Calculated properties

r2SCAN run on amorphous In-Ga-O with In:Ga = 1:5, Ga atom (bonded to 5 O; 3.45 Å from the defect) at interstitial H (charge -1; as H on metal; nearest metals Ga at 1.5 Å, Ga at 2.6 Å, Ga at 2.7 Å, In at 2.8 Å and Ga at 3.1 Å) (remark: not checked against measurements; a learned potential made the glass; usually not the lowest form at this charge; includes a lasting rearrangement of the glass; without the cell's charged background, about 0.2 eV higher per unit of positive charge; with the core hole its sign may differ) finished: initial-state Ga 1s binding energy relative to the average for gallium in the defect-free film = -0.62 eV, initial-state gallium 1s core-electron binding energy minus that of the same atom without the defect = -0.11 eV
r2SCAN run on amorphous indium gallium zinc oxide with an atomic ratio of In:Ga:Zn = 1:4:1, Ga atom (bonded to 4 O; 3.59 Å from the defect) at an O vacancy holding two H (charge +2; as one H on metal and a hydroxyl; the missing O was bonded to 1 In, 1 Ga and 1 Zn; nearest metals Ga at 2.1 Å, Zn at 2.2 Å, In at 2.7 Å, Ga at 2.8 Å and Zn at 3.1 Å) (remark: not checked against measurements; a learned potential made the glass; without the cell's charged background, about 0.2 eV higher per unit of positive charge; with the core hole its sign may differ) finished: initial-state Ga 1s binding energy relative to the average for gallium in the defect-free film = 0.65 eV, initial-state gallium 1s core-electron binding energy minus that of the same atom without the defect = 0.25 eV
r2SCAN run on amorphous Ga-Zn-O with Ga:Zn = 5:1, Ga atom (bonded to 4 O; 3.70 Å from the defect) at an O vacancy holding one H (charge +1; as H on metal; the missing O was bonded to 3 Ga; nearest metals Ga at 1.8 Å, Ga at 2.3 Å, Ga at 3.1 Å, Zn at 3.1 Å and Ga at 3.5 Å) (remark: not checked against measurements; a learned potential made the glass; without the cell's charged background, about 0.2 eV higher per unit of positive charge; with the core hole its sign may differ) finished: initial-state Ga 1s binding energy relative to the average for gallium in the defect-free film = 0.07 eV, initial-state gallium 1s core-electron binding energy minus that of the same atom without the defect = 0.04 eV